Computed values

- HfZr2TiSi8 [No. 38]: PET-OMAD-S (machine-learned potential) arithmetic mean of the Voigt and Reuss shear moduli 93.19 GPa, isotropic Young's modulus in the Voigt–Reuss–Hill (VRH) scheme 225.5 GPa, Poisson's ratio (Voigt–Reuss–Hill average) 0.210, polycrystalline longitudinal sound velocity 6.725 km s⁻¹, speed of sound (shear waves, polycrystal) 4.076 km s⁻¹, elastic Debye temperature θ_D 536.4 K